* BBaF2GaO3 (P63/m), Mg-on-Ga substitution (Mg_{Ga}): r2SCAN, against HSE06's band edges acceptor ionization energy 2.06 eV, deepest defect transition level, from the nearer of the VBM and CBM 2.06 eV, peak emission energy E_em of the defect 3.61 eV, classical capture barrier 2.12 eV
* As8RuS7Si8 (P1), (01-1) slab: r2SCAN+rVV10 γ_surf 0.28 J/m^2